{"compound": "amorphous multicomponent oxide with In, Ga and Zn cations in a mole ratio of 2:1:2", "system": "Zn atom (bonded to 4 O; 3.37 Å from the defect) at interstitial H (charge -1; as H on metal; nearest metals Zn at 1.8 Å, In at 1.9 Å, Zn at 2.4 Å, In at 3.3 Å and Zn at 3.4 Å)", "method": "LAK on r2SCAN geometries", "remark": "such values missed their lab check; a learned potential made the glass; usually not the lowest form at this charge", "⁶⁷Zn NQCC (C_Q) [MHz]": 17.0}
{"compound": "amorphous form of InGaZnO₄", "system": "Zn atom (bonded to 4 O; 2.91 Å from the defect) at interstitial H (charge -1; as H on metal; nearest metals Ga at 1.6 Å, Ga at 2.6 Å, In at 2.7 Å, Zn at 2.9 Å and Ga at 3.0 Å)", "method": "HSE06 on r2SCAN geometries", "remark": "such values missed their lab check; a learned potential made the glass; usually not the lowest form at this charge", "⁶⁷Zn NQCC (C_Q) [MHz]": -22.7}
{"compound": "amorphous multicomponent oxide with In, Ga and Zn cations in a mole ratio of 1:1:2", "system": "Zn atom (bonded to 4 O; 3.91 Å from the defect) at interstitial H (charge -1; as H on metal; nearest metals Zn at 1.5 Å, In at 2.0 Å, In at 3.3 Å, Zn at 3.6 Å and In at 3.7 Å)", "method": "r²SCAN", "remark": "such values missed their lab check; a learned potential made the glass; usually not the lowest form at this charge; includes a lasting rearrangement of the glass; the sign means little, as η is near 1", "⁶⁷Zn NQCC (C_Q) [MHz]": -13.6, "asymmetry parameter η of the electric field gradient tensor": 1}
{"compound": "amorphous multicomponent oxide with In, Ga and Zn cations in a mole ratio of 1:1:4", "system": "Zn atom (bonded to 4 O; 3.59 Å from the defect) at an O vacancy holding one H (charge +1; as H on metal; the missing O was bonded to 2 Ga and 1 Zn; nearest metals Zn at 1.9 Å, Ga at 1.9 Å, Ga at 1.9 Å, Ga at 3.2 Å and Ga at 3.4 Å)", "method": "HSE06 on r2SCAN geometries", "remark": "such values missed their lab check; a learned potential made the glass", "⁶⁷Zn NQCC (C_Q) [MHz]": -18.9}
{"compound": "amorphous multicomponent oxide with In, Ga and Zn cations in a mole ratio of 5:1:6", "system": "Zn atom (bonded to 4 O; 3.33 Å from the defect) at interstitial H (charge -1; as H on metal; nearest metals Zn at 1.7 Å, Zn at 1.7 Å, Zn at 1.8 Å, In at 2.9 Å and Zn at 3.3 Å)", "method": "LAK on r2SCAN geometries", "remark": "such values missed their lab check; a learned potential made the glass; usually not the lowest form at this charge; includes a lasting rearrangement of the glass; the sign means little, as η is near 1", "⁶⁷Zn NQCC (C_Q) [MHz]": 17.5}
{"compound": "indium zinc oxide (amorphous, 1 In per 3 Zn)", "system": "Zn atom (bonded to 4 O; to 3 O without the defect; 2.53 Å from the defect) at interstitial H (charge -1; as a hydroxyl; nearest metals Zn at 2.2 Å, In at 2.4 Å, Zn at 2.5 Å, In at 2.6 Å and Zn at 2.6 Å)", "method": "HSE06 on r2SCAN geometries", "remark": "such values missed their lab check; a learned potential made the glass; it may ionize in a larger cell; metals trap two of the electrons, and in HSE06 such forms are almost never as stable as charge +1; includes a lasting rearrangement of the glass", "⁶⁷Zn NQCC (C_Q) [MHz]": -25.9}
{"compound": "amorphous multicomponent oxide with In, Ga and Zn cations in a mole ratio of 1:3:6", "system": "Zn atom (with a share of the trapped electrons; neighbours O at 2.02, 2.05 and 2.12 Å; nearest metal Ga at 2.34 Å; 1.62 Å from the defect) at an O vacancy (charge 0; the missing O was bonded to 1 Ga and 2 Zn; nearest metals Ga at 1.5 Å, Zn at 1.6 Å, Zn at 2.6 Å, Ga at 2.9 Å and Zn at 3.7 Å)", "method": "LAK on r2SCAN geometries", "remark": "such values missed their lab check; a learned potential made the glass; includes a lasting rearrangement of the glass", "⁶⁷Zn NQCC (C_Q) [MHz]": -23.6, "asymmetry parameter η of the electric field gradient tensor": 0.61}
{"compound": "amorphous Ga-Zn oxide (Ga:Zn = 1:1)", "system": "Zn atom (bonded to 4 O; 2.92 Å from the defect) at an O vacancy holding two H (charge 0; as two H on metals; the missing O was bonded to 2 Ga and 1 Zn; nearest metals Ga at 1.8 Å, Zn at 1.9 Å, Ga at 2.2 Å, Zn at 3.2 Å and Ga at 3.2 Å)", "method": "r²SCAN", "remark": "such values missed their lab check; a learned potential made the glass", "⁶⁷Zn NQCC (C_Q) [MHz]": -27.8, "asymmetry parameter η of the electric field gradient tensor": 0.58}